Simulation summary

Calculations on a surface Al atom (bonded to 3 N, and to C of the adsorbate; 1.6 Å below the adsorbate-free surface's top heavy atom) beside reacted GaMe3 (split into C2H6Ga (on Al and F) and CH3 (on Al)) on F/AlN(0001) at θ = 0.75 F per surface Al (coverage 1.00 per nm²) with r2SCAN ΔSCF on r2SCAN+rVV10 geometries (remark: its lab check passed, but had no case like this; the slab has an unscreened polarization field; the slab's own field lowers the top's lines by roughly 0.55 eV against the substrate's; other products may be lower) yield an Al 2p3/2 core-level shift with respect to the substrate line of -0.92 eV and an initial-state component of the Al 2p3/2 binding energy shift with respect to the substrate line of -1.06 eV.
Calculations on a surface Al atom (bonded to F, H and 4 O; 1.8 Å below the adsorbate-free surface's top heavy atom) beside intact adsorbed SiHMe3 on a-Al2O3 (7.2 F/nm²) (coverage 0.90 per nm²) with PBEsol ΔSCF on r2SCAN+rVV10 geometries (remark: its lab check passed, but had no case like this; one small patch, and a learned potential made the glass; the surface is metastable, as it has a lower form) yield an Al 2p3/2 core-level shift with respect to the substrate line of 0.40 eV.